| Formula | System | Method | Remark | Result |
|---|---|---|---|---|
| clean GaAs(110) | etch step *Ga + *AsH2 + HCl(g) → *Ga-Cl + AsH3(g) (HCl turning AsH2 into AsH3; once the site has reacted with 2 HCl), simulation box with 1.35 nm² in-plane area | r²SCAN+rVV10 | not checked against measurements; a better way to the gas may need less | energy required to desorb the volatile reaction product 0.87 eV |
| tin-doped HfO₂ in the polar Pca2_1 phase, Sn on 6.25% of cation sites | Hf₃₀Sn₂O₆₄ SQS supercell, one configuration, matched to the polar phase's (111) plane at +2% biaxial strain, own lowest-energy orientation | r²SCAN | not checked against measurements | shortest pseudocubic lattice parameter 5.064 Å; intermediate pseudocubic lattice constant 5.091 Å; length of the longest pseudocubic cell edge 5.320 Å |